crystal & space group & method & real permittivity ε′ at 633 nm & imaginary part of the dielectric function at 633 nm \\
\hline
Sc3Ru3Ge2Si & #189 & r2SCAN & 7.2 & 24 \\